First-principles data

| compound | space group | theory | remark | enthalpy of formation [eV atom⁻¹] |
|---|---|---|---|---|
| BaRuBi2 | I4/mmm | DFT-r2SCAN | doubtful: it includes the strain energy of another functional's geometry | -0.4 |